| Crystal | Symmetry | Functional | Remark | Formation energy [eV/atom] |
|---|---|---|---|---|
| PtZrSe3Te | Pm, No. 6 | LDA | doubtful: it includes the strain energy of another functional's geometry | -0.75 |
| Mn2NiGa3 | P4/mmm, No. 123 | MACE-MPA-0 (machine-learned potential) | - | -0.22 |